[PBEsol] TiTaAl2 (space group P2/m): density of states N(E) averaged over approximately EF ± 0.2 eV = 0.901 states/eV per atom, average band velocity magnitude at EF = 2.832 10⁵ m/s
[HSEsol] Ti3Zn2In (space group P4/mmm): density of states N(E) averaged over approximately EF ± 0.2 eV = 0.747 states/eV per atom
[HISS] TiGe (space group P-6m2): density of states N(E) averaged over approximately EF ± 0.2 eV = 0.414 states/eV per atom, spin polarization P close to the Fermi level = -40.62 %, maximum site-projected spin moment = 1.385 Bohr magnetons
[HSE06] NiCu2Al (space group P4/mmm): density of states N(E) averaged over approximately EF ± 0.2 eV = 0.362 states/eV per atom, average band velocity magnitude at EF = 7.138 10⁵ m/s